First-principles data

| Formula | Symmetry | Case | Theory | Remark | Result |
|---|---|---|---|---|---|
| a single Ti adatom on Pt(111) under 1.5% of biaxial compression | - | - | DFT (PBEsol) | the same calculation in r2SCAN+rVV10 missed its lab check on metal adatoms | adsorption energy from the free atom (negative if bound) -7.252 eV |
| TiCpCl3 adsorbed on Al-terminated Al3Ti(110) precovered with 17.1 H per nm² | - | 1.4 nm² cell | r2SCAN+rVV10//rev-vdW-DF2 | the same calculation in rev-vdW-DF2 missed its lab check on clean surfaces; the layer rearranges into a higher form than its reference, and a lower one may exist; may include the slab's own magnetism; the search may have missed a lower arrangement of the layer | change in adsorption energy from the clean surface (positive if weaker) -0.39 eV |
| reaction CCHCHCHC* → CHCHCHC* + C* on Ru/Si-terminated CsCl-type RuSi(110) precovered with 14.4 Si per nm² | - | 0.97 nm² cell | r2SCAN+rVV10//rev-vdW-DF2 | the same calculation in rev-vdW-DF2 missed its lab check on clean surfaces' barriers; the surface itself rearranges; the barrier may be too high, as the path starts above the reactants' lowest state; the layer rearranges into a higher form than its reference, and a lower one may exist | activation barrier from the adsorbed reactant 1.74 eV; reverse activation barrier from the separately adsorbed products 0.99 eV |
| amorphous In-Ga-O with In:Ga = 1:1 | - | Ga atom (bonded to 4 O; 3.29 Å from the defect) at interstitial H (charge -1; as H on metal; nearest metals In at 1.8 Å, In at 2.1 Å, In at 3.1 Å, Ga at 3.3 Å and Ga at 3.3 Å) | LAK on r2SCAN geometries | such values missed their lab check; a learned potential made the glass; usually not the lowest form at this charge; includes a lasting rearrangement of the glass | quadrupole coupling C_Q of ⁷¹Ga 26.4 MHz |
| bond-scission step SiCl$_3$OCH(CH$_2$N(CH$_3$)$_2$)(CH$_3$)* -> SiCl$_2$OCH(CH$_2$N(CH$_3$)$_2$)(CH$_3$)* + Cl* on Ni/Si-terminated NiSi(010) in the b < a < c axis setting | - | - | harmonic transition-state theory on optB88-vdW//rev-vdW-DF2 | the same calculation in rev-vdW-DF2 missed its lab check on barriers; the surface itself rearranges; it probably has a faster way to split; DFT didn't follow the whole path | log10 of the forward rate constant in s⁻¹ (200 °C) 4.6; log10 of the forward rate constant in s⁻¹ (300 °C) 6.0; log10 of the forward rate constant in s⁻¹ (400 °C) 6.9; log10 of the backward rate constant in s⁻¹ (300 °C, per site at unit coverages) -4.7; log10 of the reaction probability per collision from the gas (300 °C) -0.7 |
| diamond(100)-(2×1), with one H on each dimer atom | - | etch step (*C)2(*CH)CH + H2O(g) → (*C)2CH(OH) + *CH2 (H2O breaking the C-C dimer bond), 1.01 nm² cell | r2SCAN+rVV10 | not checked against measurements | adsorption energy before reaction (negative if bound) -0.15 eV; reaction energy (from the separated reactants to the product) 1.60 eV |
| amorphous In-Ga-O with In:Ga = 2:1 | - | In atom (bonded to 6 O; 2.98 Å from the defect) at an O vacancy holding one H (charge +1; as H on metal; the missing O was bonded to 4 In; nearest metals In at 2.0 Å, In at 2.3 Å, In at 2.4 Å, In at 2.5 Å and In at 3.3 Å) | LAK on r2SCAN geometries | such values missed their lab check, which had only other elements; a learned potential made the glass; includes a lasting rearrangement of the glass | quadrupole coupling C_Q of ¹¹⁵In 189 MHz |
| an extra S atom in amorphous W2N | - | in one cell, at the highest saddle of the easiest endless path, with nearby atoms W 2.29, W 2.35, W 2.38, W 2.40, W 2.40, N 2.48, N 2.59 Å away, without zero-point energy | DFT (r2SCAN) | not checked against measurements; a site's energy may be too low, if the glass itself settled; the glass itself settled at a saddle, which makes this unsure; a cell of the glass isn't fully settled; the settled glass's own saddles weren't calculated, which makes the barrier unsure; a most stable site has a host atom moved to another place, and a lower one may have been missed; for H in metallic glasses such barriers are mostly above the measured ones; a learned potential made the glass | activation energy of diffusion 4.25 eV |
| hydroxylated alpha-phase Al$_2$O$_3$ (0001) with 15.3 × 10¹⁴ bridging OH groups per cm² | - | C atom (in a molecule with no bond to the surface; bonded to 3 H and C; one of 2 alike) of intact adsorbed SiMe3(NEt2), coverage 0.73 per nm² | HSE06 ΔSCF on r2SCAN+rVV10 geometries | not checked against measurements | core-level C 1s binding-energy shift (relative to C bonded to 3 H and C in gaseous SiMe3(NEt2)) -0.61 eV |
| amorphous organosilicate dielectric (SiCOH) containing one -CH3 group per silicon atom (simulated as Si$_{22}$C$_{22}$O$_{33}$H$_{66}$) | - | reaction Si-CH3 + H2S → Si-SH + CH4 of one molecule with one Si-CH3 bond, at one 1.85 Å bond picked for a low transition state, with the attacked Si bonded to 2 O and 2 C, and the leaving C to 3 H and 1 Si at angles of 111°, 111° and 113° to the bond, in the product | r2SCAN+rVV10 | the glass is a bond-switching model | distance from the attacked Si to the molecule's S 2.13 Å |
| Si | Fd-3m | Mn substituting for Si at the 30° Shockley partial, Burgers vector 1/6⟨112⟩, line along ⟨110⟩, glide plane (111), core structure: glide set, with its core atoms paired along the line, one defect per 15.4 Å of line | DFT (r2SCAN) | this method missed its lab check | binding energy to the dislocation (positive if they attract, Fermi level at mid-gap, charge -1 at the core and 0 in the bulk) 0.94 eV; binding energy to the dislocation (positive if they attract, charge 0) 0.90 eV; binding energy to the dislocation (positive if they attract, charge -1) 1.06 eV |
| C6H6 adsorbed on Mo(321) precovered with 16.2 O per nm² | - | 1.11 nm² cell | rev-vdW-DF2 | this method missed its lab check on clean surfaces; it binds differently on the clean surface | change in adsorption energy from the clean surface (positive if weaker) 1.84 eV |